{"formula": "Ge3SiO8", "sg": "Cmmm", "case": "+2% biaxial strain in the (001) plane", "xc": "PET-OMAD-S (machine-learned potential)", "volume [Å³ per atom]": 9.3}
{"formula": "HfRe", "sg": "P-6m2", "xc": "GGA-PBE", "volume [Å³ per atom]": 18.3}